Calculated properties

* Ba4Ir2Ga3 (C2/m): r²SCAN formation energy from the elements -0.45 eV atom⁻¹
* Sr2AlSi (P21/m): r²SCAN formation energy from the elements -0.41 eV atom⁻¹